crystal, method, remark, static dielectric constant
a-Sc0.49Zr0.3Hf0.21O1.755, r²SCAN, a learned potential made the glass, 21.2
a-As20Ge26Sb16Te38, r²SCAN, a learned potential made the glass, 29.6
a-Ge0.53Si0.47O2, r²SCAN, a learned potential made the glass, 4.79
amorphous In59Zn21Si20 oxide, r²SCAN, a learned potential made the glass, 12.7
a-Ba0.4B0.34Si0.26O1.43, r²SCAN, a learned potential made the glass, 9.24
amorphous Si75Ti25 oxide, r²SCAN, a learned potential made the glass, 5.39
amorphous Ge28Ga23Se35Te14, r²SCAN, a learned potential made the glass, 17.5
a-Si0.76Ti0.24O2, r²SCAN, a learned potential made the glass, 5.20
a-Si0.78Y0.09Ca0.07Sr0.06OxNy (N/(N+O) = 0.17), r²SCAN, a learned potential made the glass, 7.11
amorphous In40Ga36Zn24 oxide, r²SCAN, a learned potential made the glass, 12.9
amorphous Hf65Zr22Al7Sc6 oxide, r²SCAN, a learned potential made the glass, 19.7
a-Si0.57Al0.26Zr0.11B0.06OxNy (N/(N+O) = 0.45), r²SCAN, a learned potential made the glass, 8.38
a-Ge49S27Te24, r²SCAN, a learned potential made the glass, 23.5
a-Sn0.47Zn0.25Mg0.23In0.05O1.495, r²SCAN, a learned potential made the glass, 13.9
a-As19Se45Si18Te18, r²SCAN, a learned potential made the glass, 10.2
a-Si0.42Al0.3B0.28OxNy (N/(N+O) = 0.15), r²SCAN, a learned potential made the glass, 4.90